Calculated properties

Cr4InAlC2 (space group P-6m2), neutral Cr-on-In antisite, 32-atom cell
functional: DFT (PBEsol)
remark: doubtful
mean radial displacement of the defect's first coordination shell (positive outward): -0.015 Å
maximum host-atom displacement Δr_max: 0.034 Å

Zr4AlC2Sb (space group P-6m2), neutral antisite zirconium on the antimony sublattice, 32-atom cell
functional: DFT (r2SCAN)
mean radial displacement of the defect's first coordination shell (positive outward): 0.020 Å
maximum host-atom displacement Δr_max: 0.076 Å

NiAu5Cu6 (space group Cmmm), neutral gold monovacancy (site 2 of 3), 36-atom cell
functional: DFT (r2SCAN)
mean radial displacement of the defect's first coordination shell (positive outward): -0.081 Å
maximum host-atom displacement Δr_max: 0.213 Å

SnSi4Ge5 (space group R3m), neutral germanium monovacancy (site 2 of 5), 30-atom cell
functional: DFT (r2SCAN)
mean radial displacement of the defect's first coordination shell (positive outward): -0.621 Å
maximum host-atom displacement Δr_max: 2.167 Å